When Ir4SbAs3Se4 [R3] is calculated with GGA-PBEsol, the direction-averaged hole mass mh (harmonic mean) is 0.423 m₀, the Hill-averaged shear modulus GH is 99.22 GPa, the polycrystalline Young's modulus (Hill) is 248.3 GPa, the highest Γ-point phonon frequency of the simulation cell is 268.1 1/cm, the alloy formation enthalpy from the P213 parent compounds IrSbSe and IrAsSe is 22.50 meV per atom and the isotropic Poisson ratio (VRH) is 0.251.
When rock-salt NaBr [Fm-3m, #225] is calculated with rSCAN, the direction-averaged hole mass mh (harmonic mean) is 1.014 m₀.
We ran mBEEF on zinc-blende BP [F-43m] (+1.5% shear strain between [110] and [001]) and found that its energy difference ΔE with respect to the unstrained lattice is 1.657 meV per atom and its τ is 3.072 GPa.
In experiments on In0.5Ga0.5As (alloy), the band gap is 0.8 eV (polycrystal, 100 K, direct, n = 5e16 to 2.5e18 cm-3, photoconductivity). We ran r2SCAN meta-GGA on ordered In0.5Ga0.5As [R-3m, #166] and found that its theoretical energy gap is 0.00 eV.
When ZnGeO3 [C2/c, #15] is calculated with r2SCAN meta-GGA, the volume is 11.2 Å³ per atom.
We ran r2SCAN meta-GGA on ordered Mg0.6Zn0.4O [R-3m, #166] (P = 6 GPa) and found that its lattice parameter a is 2.962 Å, its lattice parameter c is 36.16 Å, its mass density is 5.143 g/cm³, its mean nearest-neighbour distance is 2.082 Å, its minimum first-shell distance around Mg is 2.070 Å and its longest Mg–X distance (X = first-shell neighbor) is 2.086 Å.
We ran PET-OMat-S (machine-learned potential) on Ir2Ru4CrTi [Cmmm, #65] and found that its formation energy from the elements is -0.21 eV atom⁻¹.
We ran r2SCAN meta-GGA on CsRbNa2Se2 [P4mm] and found that its formation energy from the elements is -1.31 eV atom⁻¹.
When HgRh2Nb [I4/mmm, #139] (+2% biaxial (001) strain at constant perpendicular cell length) is calculated with SevenNet-l3i5 (machine-learned potential) (remark: doubtful: it relaxed to a cell whose proportions differ from the given one's by over 8%), the lowest optical phonon frequency at Γ (imaginary shown as negative) is -97.65 1/cm.
We ran HSE06 hybrid DFT on HfTaN2 [P63/mmc] and found that its theoretical energy gap is 0.00 eV.
When In2CuAgSe4 [I-4, #82] (shear strain of +3% between the [001] and [100] directions) is calculated with GGA-PBEsol (remark: without LO-TO splitting), the highest-frequency Γ mode without LO–TO splitting is 209 1/cm.
When W4S3Se5 [P3m1] (-1.2% biaxial strain in the (0001) plane) is calculated with DFT-LDA, the theoretical minimum vertical band gap is 0.881 eV.